Simulation summary

According to PBEsol ΔSCF on r²SCAN+rVV10 geometries, a surface Al atom (bonded to 6 Ru and 3 Al, and to N and C of the adsorbate; 0.3 Å below the adsorbate-free surface's top heavy atom) beside intact adsorbed pyridine on clean (110) surface of RuAl (adsorption density 1.00 nm⁻²) (remark: its lab check passed, but had no case like this; its calibration, in a metal, may not carry over) has an Al 2p3/2 core-level binding energy (CLBE, Fermi-level reference, aligned to one measured peak) of 72.16 eV.
According to transition-state theory on r²SCAN+rVV10, WCl5 adsorbed on a full inhibitor layer of acetic acid (bound by AcOH + NH2* → C2H3O2* + NH3; 4.3 per nm²), less one molecule per cell, on a-Si₃N₄ with 4.3 NH₂/nm² and 4.3 NH/nm² (lateral cell area 1.16 nm², under 10 Pa of gas) (remark: not checked against measurements; one patch of a glass that a learned potential made; the slab has a lower form; with estimated vibrations) has a log10 θ_eq of the intact molecule at 400 °C, neglecting reactions of -4.2.
At the r²SCAN + a Boltzmann size-effect model level, fluorite-type PtIn₂ ((001) surface orientation, in-plane transport direction orthogonal to [110], no grain boundaries, purely diffuse surface scattering) (remark: not checked against measurements; its bulk resistivity comes from a calculation that missed its lab check) shows a thin-film resistivity at 295 K and 5 nm thickness of 15.3 uOhm cm, a thin-film resistivity at 295 K and 10 nm thickness of 10.9 uOhm cm and a thin-film resistivity at 295 K and 20 nm thickness of 8.36 uOhm cm.
At the r²SCAN+rVV10 level, the reaction HfCpCl3 → Hf(C5H5)Cl2* + Cl* (HfCpCl3 = trichloro(cyclopentadienyl)hafnium) on amorphous Ta₂O₅ with 4.7 OH/nm² (surface cell area 1.27 nm²) (remark: one patch of a glass that a learned potential made; the slab has a lower form) shows a d(Hf–O) of the new bond in the product of 1.97 angstrom and a d(Cl–Ta) of the new bond in the product of 2.53 angstrom.
At the rev-vdW-DF2//r²SCAN+rVV10 level, the reaction SiH3Me → SiH2Me* + H* (SiH3Me = methylsilane) on clean Ge(100)-p(2×2) with buckled dimers (surface cell area 1.28 nm²) (remark: not checked against measurements) shows an adsorbed-product state energy with respect to the isolated reactants of -1.24 eV.
At the r²SCAN+rVV10 level, the reaction Hf(MeCp)2Me(OMe) → C14H19HfO* + H* (by C-H scission; Hf(MeCp)2Me(OMe) = methoxo(methyl)bis(methylcyclopentadienyl)hafnium) at a full inhibitor layer of acetylacetone (enol) (bound by Hacac → C5H7O2* + ½ H2; 2.7 per nm²) on clean tungsten (110) surface (surface cell area 1.48 nm²) (remark: not checked against measurements) shows an adsorbed-product state energy with respect to the isolated reactants of 0.06 eV.
At the optB88-vdW//rev-vdW-DF2 level, RuCl(CO)* dissociation to RuCl* + CO* over the Ru/Si-terminated CsCl-type RuSi(110) slab (remark: this method puts whole depositions too far uphill) shows a reaction energy for separately adsorbed reactants and products of 0.24 eV.
At the r2SCAN level, an O atom (neighbours Zn at 1.98 Å (which has 4 O), Zn at 1.99 Å (4 O), In at 2.12 Å (5 O), In at 2.20 Å (4 O); 2.84 Å from the defect) at an O vacancy (charge +1; the missing O was bonded to 4 In; nearest metals In at 1.9 Å, In at 2.2 Å, In at 2.3 Å, In at 2.4 Å and Ga at 3.4 Å) in amorphous 3:1:2 indium-gallium-zinc oxide (remark: a learned potential made the glass; it may ionize in a larger cell) shows an integrated s spin density within the atom's PAW sphere of 0.010 electrons and a p-projected spin density integrated over the atomic PAW sphere of 0.084 electrons.